Calculated properties

Within GGA-PBEsol, the CaV₂O₆(001) surface (space group C2/c) (thickness t = 11.1 Å) is found to have an electron affinity of 4.3 eV.
Within HSE06, a Ga dopant on a Hf site (Ga(Hf)) in HfV₂MoO₁₀ (space group Pmn2₁) (on 1 of 4 sublattice sites) is found to have a lattice constant a of 5.560 Å, a lattice constant b of 11.85 Å, a lattice constant c of 7.011 Å, a mean distance from the doped site to its 6 nearest neighbours of 1.962 Å and a change in volume per atom of -1.331 %.
the TiTaNiAu(110) surface (space group P4mm) (thickness t = 9.0 Å) was studied in HISS (remark: doubtful: it includes the strain energy of another functional's geometry), where its surface energy equals 2.3 J/m2.
Within r²SCAN, a neutral vacancy on the Cs sublattice (V(Cs)) in Cs₂NaMnH₆ (space group P3̄m1) (supercell size: 30 atoms) is found to have a mean outward shift of the defect site's first shell of neighbours of 0.162 Å and a largest shift of a host atom of 0.321 Å.
A (010)-oriented film of CuInS₂ (~8 Å thick, indexed on the ordered crystal's axes) was studied in MGGAC, where its electron affinity equals 4.2 eV.
HfZrNb₂Sn₂ (space group I4mm) was studied in r²SCAN, where its formation energy equals -0.4 eV/atom.
Within PET-OMat-S (machine-learned potential), a Sn dopant on a Sb site (Sn(Sb)) (next to 1 Ga and 3 In) in In₂Ga₄AlSb₇ (space group Imm2) (on 1 of 14 sublattice sites) is found to have a substitution energy of 0.6 eV.
Lu substituting for Mg in MgCu2SiS4 (space group Pmn21) (1 in 4) was studied in SevenNet-0 (machine-learned potential), where its substitution energy equals -1.0 eV.